the short-circuited Mo(110)/Pca2_1-Hf0.5Zr0.5O2(001)/Mo(110) heterostructure (8 cation layers thick, ordered alloy, bcc Mo strained to match the film, abrupt interfaces, single domain, polarization relative to cubic fluorite, 1/6 extra O per outermost cation at the top interface, P pointing away from that interface) was studied in PBEsol on r²SCAN+rVV10 geometries (remark: not checked against measurements), where its through-thickness electric field in the film (positive along P, negative against it) equals 1.2 MV/cm.